[HSE06] NaLa₂TlSe₃S (Pm, no. 6): hole effective mass (harmonic mean over directions) = 0.367 m₀, mixing energy relative to NaLa₂TlSe₄ and NaLa₂TlS₄ in the P2/m structure = -1.797 meV/atom